Computed values

* YTi$_{2}$Co$_{2}$(100) slab in I4/mmm, 8.2-Å-thick slab: DFT (r2SCAN) average nearest-neighbour interatomic distance 2.370 Å, z$_{max}$ − z$_{min}$ of the slab's atomic positions 6.088 Å, separation of the closest pair of atoms 2.175 Å
* CaNiGa$_{2}$(001) slab in Cmcm, 6.9-Å-thick slab: DFT (r2SCAN) average nearest-neighbour interatomic distance 2.475 Å, z$_{max}$ − z$_{min}$ of the slab's atomic positions 5.744 Å, separation of the closest pair of atoms 2.358 Å
* TaHfS2Se2 in P2/m, sheet, 2-layer slab: r2SCAN+D3(BJ) average nearest-neighbour interatomic distance 2.524 Å, geometric thickness (center to center of the outermost atoms) 9.392 Å, avg. interlayer spacing 6.112 Å
* CaAuBi$_{2}$(100) slab in I4/mmm, 4.7-Å-thick slab: DFT (PBEsol) average nearest-neighbour interatomic distance 2.963 Å, z$_{max}$ − z$_{min}$ of the slab's atomic positions 3.036 Å, separation of the closest pair of atoms 2.825 Å
* InGa$_{2}$AlO$_{6}$(010) slab in C2/c, 9.0-Å-thick slab: hybrid DFT (HSE06) average nearest-neighbour interatomic distance 1.851 Å, z$_{max}$ − z$_{min}$ of the slab's atomic positions 8.737 Å, separation of the closest pair of atoms 1.764 Å
* CsBeF$_{3}$(100) slab in P2$_{1}$2$_{1}$2$_{1}$, 9.6-Å-thick slab: DFT (PBEsol) average nearest-neighbour interatomic distance 1.798 Å, z$_{max}$ − z$_{min}$ of the slab's atomic positions 7.459 Å, separation of the closest pair of atoms 1.460 Å
* La4Ag3Sn in I4/mmm, (100) surface, 13.5 Å film: DFT (r2SCAN) average nearest-neighbour interatomic distance 3.217 Å, z$_{max}$ − z$_{min}$ of the slab's atomic positions 11.23 Å, separation of the closest pair of atoms 3.136 Å
* W$_{5}$Ag$_{2}$(110) slab in C2/m, 13.1-Å-thick slab: DFT (r2SCAN) average nearest-neighbour interatomic distance 2.614 Å, z$_{max}$ − z$_{min}$ of the slab's atomic positions 11.92 Å, separation of the closest pair of atoms 2.458 Å
* TaIr$_{2}$(010) slab in Cmmm, 6.0-Å-thick slab: DFT (r2SCAN) average nearest-neighbour interatomic distance 2.717 Å, z$_{max}$ − z$_{min}$ of the slab's atomic positions 3.847 Å, separation of the closest pair of atoms 2.706 Å
* In$_{5}$N$_{3}$As$_{2}$(11$\bar{2}$0) slab in R$\bar{3}$m, 6.9-Å-thick slab: DFT (r2SCAN) average nearest-neighbour interatomic distance 2.369 Å, z$_{max}$ − z$_{min}$ of the slab's atomic positions 6.740 Å, separation of the closest pair of atoms 2.155 Å
* Ba$_{4}$Mg$_{5}$Y, (110)-cut slab, film thickness ~12 Å, plane indexed on the ordered lattice, Ca replacing the outermost Ba atoms: DFT (PBEsol) average nearest-neighbour interatomic distance 3.328 Å, geometric thickness (center to center of the outermost atoms) 8.544 Å, distance from a substituted site to the nearest host atom in the film 3.314 Å
* AsSeCl in P6$_{3}$mc, two-dimensional structure, 3L: r2SCAN+D3(BJ) average nearest-neighbour interatomic distance 2.623 Å, geometric thickness (center to center of the outermost atoms) 15.34 Å, avg. interlayer spacing 6.127 Å
* Ti2VC2 in C2/m, (001) surface, 16.6 Å film: DFT (r2SCAN) average nearest-neighbour interatomic distance 1.990 Å, z$_{max}$ − z$_{min}$ of the slab's atomic positions 15.25 Å, separation of the closest pair of atoms 1.807 Å
* In$_{2}$MnZr$_{2}$Se$_{6}$(010) slab in C2/m, 11.3-Å-thick slab: DFT (r2SCAN) average nearest-neighbour interatomic distance 2.671 Å, z$_{max}$ − z$_{min}$ of the slab's atomic positions 11.29 Å, separation of the closest pair of atoms 2.526 Å
* TiSnS$_{3}$Se(110) slab in Imm2, 10.1-Å-thick slab: DFT (r2SCAN) average nearest-neighbour interatomic distance 2.344 Å, z$_{max}$ − z$_{min}$ of the slab's atomic positions 10.62 Å, separation of the closest pair of atoms 2.208 Å
* Zn$_{4}$SSe$_{2}$Te(11$\bar{2}$0) slab in R3m, 10.0-Å-thick slab: hybrid DFT (HSE06) average nearest-neighbour interatomic distance 2.408 Å, z$_{max}$ − z$_{min}$ of the slab's atomic positions 9.149 Å, separation of the closest pair of atoms 2.266 Å
* BaIrRhP2 in I-4m2, (100) surface, 7.8 Å film: DFT (r2SCAN) average nearest-neighbour interatomic distance 2.474 Å, z$_{max}$ − z$_{min}$ of the slab's atomic positions 7.141 Å, separation of the closest pair of atoms 2.223 Å
* Ir$_{4}$Al(100) slab in I4/m, 9.0-Å-thick slab: DFT (r2SCAN) average nearest-neighbour interatomic distance 2.596 Å, z$_{max}$ − z$_{min}$ of the slab's atomic positions 8.160 Å, separation of the closest pair of atoms 2.562 Å
* Sc$_{4}$Pt$_{2}$Ag(0001) slab in R$\bar{3}$m, 14.8-Å-thick slab: DFT (r2SCAN) average nearest-neighbour interatomic distance 2.785 Å, z$_{max}$ − z$_{min}$ of the slab's atomic positions 13.16 Å, separation of the closest pair of atoms 2.743 Å
* WAlO$_{4}$(001) slab in P2$_{1}$/c, 10.0-Å-thick slab: DFT (r2SCAN) average nearest-neighbour interatomic distance 1.855 Å, z$_{max}$ − z$_{min}$ of the slab's atomic positions 8.994 Å, separation of the closest pair of atoms 1.792 Å
* LaIrAs$_{2}$, (11$\bar{2}$0)-cut slab, film thickness ~10 Å, plane indexed on the ordered lattice, Pr replacing the outermost La atoms: DFT (PBEsol) average nearest-neighbour interatomic distance 2.579 Å, geometric thickness (center to center of the outermost atoms) 8.382 Å, distance from a substituted site to the nearest host atom in the film 2.914 Å
* InAl$_{3}$As$_{3}$Sb(11$\bar{2}$0) slab in R3m, 4.2-Å-thick slab: hybrid DFT (HSE06) average nearest-neighbour interatomic distance 2.452 Å, z$_{max}$ − z$_{min}$ of the slab's atomic positions 2.924 Å, separation of the closest pair of atoms 2.387 Å
* W$_{2}$Mo$_{3}$S$_{2}$Se$_{8}$ in Cm, two-dimensional structure, 2L: r2SCAN+D3(BJ) average nearest-neighbour interatomic distance 2.476 Å, geometric thickness (center to center of the outermost atoms) 9.989 Å, avg. interlayer spacing 6.495 Å
* MgPtIn$_{4}$(100) slab in I4/mcm, 10.3-Å-thick slab: DFT (PBEsol) average nearest-neighbour interatomic distance 2.768 Å, z$_{max}$ − z$_{min}$ of the slab's atomic positions 8.990 Å, separation of the closest pair of atoms 2.751 Å
* Pb$_{2}$FeTaO$_{6}$ (lead iron tantalate) in I4/m, (100) slab, 11.2-Å-thick slab: hybrid DFT (HSE06) (remark: not the ground state) average nearest-neighbour interatomic distance 1.988 Å, z$_{max}$ − z$_{min}$ of the slab's atomic positions 10.79 Å, separation of the closest pair of atoms 1.783 Å
* Cd4HgSSe4 in Imm2, (100) surface, 8.6 Å film: hybrid DFT (HSE06) average nearest-neighbour interatomic distance 2.575 Å, z$_{max}$ − z$_{min}$ of the slab's atomic positions 7.089 Å, separation of the closest pair of atoms 2.490 Å
* La$_{4}$HfAs$_{5}$(100) slab in I4, 14.1-Å-thick slab: DFT (PBEsol) average nearest-neighbour interatomic distance 2.811 Å, z$_{max}$ − z$_{min}$ of the slab's atomic positions 13.43 Å, separation of the closest pair of atoms 2.567 Å
* CoPtCu$_{2}$(110) slab in P4mm, 3.8-Å-thick slab: DFT (PBEsol) average nearest-neighbour interatomic distance 2.408 Å, z$_{max}$ − z$_{min}$ of the slab's atomic positions 1.972 Å, separation of the closest pair of atoms 2.377 Å
* Pt3TeS2Se3 in Cm, sheet, 2 layers: r2SCAN+D3(BJ) average nearest-neighbour interatomic distance 2.468 Å, geometric thickness (center to center of the outermost atoms) 8.285 Å, avg. interlayer spacing 5.454 Å
* Y$_{2}$PdGe(110) slab in Amm2, 11.5-Å-thick slab: DFT (r2SCAN) average nearest-neighbour interatomic distance 2.828 Å, z$_{max}$ − z$_{min}$ of the slab's atomic positions 9.986 Å, separation of the closest pair of atoms 2.731 Å
* HfWSi$_{2}$C$_{4}$(11$\bar{2}$0) slab in P3m1, 4.8-Å-thick slab: DFT (r2SCAN) average nearest-neighbour interatomic distance 1.904 Å, z$_{max}$ − z$_{min}$ of the slab's atomic positions 3.634 Å, separation of the closest pair of atoms 1.779 Å
* HfNb$_{2}$VC$_{4}$(100) slab in I4/mmm, 4.4-Å-thick slab: DFT (r2SCAN) average nearest-neighbour interatomic distance 2.097 Å, z$_{max}$ − z$_{min}$ of the slab's atomic positions 2.451 Å, separation of the closest pair of atoms 1.966 Å